Formula & Functional & Remark & 200 °C forward rate constant, log10(k/s⁻¹) & 300 °C forward rate constant, log10(k/s⁻¹) & 400 °C forward rate constant, log10(k/s⁻¹) & log10(k$_{rev}$/s⁻¹) at 300 °C, per site at unit coverages \\
\hline
surface reaction MoO(OH)Cl$_{2}$_ads → MoOCl$_{2}$_ads + OH_ads over Mo(321) & harmonic transition-state theory on RPBE//rev-vdW-DF2 & further bonds break past the saddle & 8.7 & 9.4 & 10.0 & 4.8 \\